Calculated properties

* Zn/Si co-substituted GaN in the layered hexagonal phase, kept flat, with cation-site fractions of 25% and 25%, respectively, fully relaxed, single Ga24Zn12Si12N48 SQS: r2SCAN+rVV10 effective coordination number of gallium 3.6, average length of bonds to Ga 1.933 Å, effective coordination number of zinc 3.7, average length of bonds to Zn 2.016 Å, effective coordination number of silicon 3.7, average length of bonds to Si 1.780 Å